hybrid DFT (HSE06) gives a Si atom (bonded to 2 O at 1.62 to 1.63 Å and 2 Si at 2.40 to 2.43 Å; 1.4 Å from the defect's centre; 0.1 Å into the amorphous SiO2 from the interface) at an O vacancy (charge 0; 1.4 Å into the amorphous SiO2 from the interface) in a stack of SiO2 on Si(001) (remark: one small model of the interface) a ground-state IAO charge of Si of 0.96 e.

hybrid DFT (HSE06) predicts that a Si atom (bonded to 4 C at 1.85 to 1.91 Å; 3.6 Å from the defect's centre; 5.7 Å into the 4H-SiC from the interface at the Si face (0001) of 4H-SiC) at interstitial H (charge -1; 7.1 Å into the 4H-SiC from the interface at the C face (000-1) of 4H-SiC) in a stack of SiO2 (nitrided) on SiC (4H polytype, polar planes) (remark: one small model of the interface) has a ground-state IAO charge of Si of 1.06 e.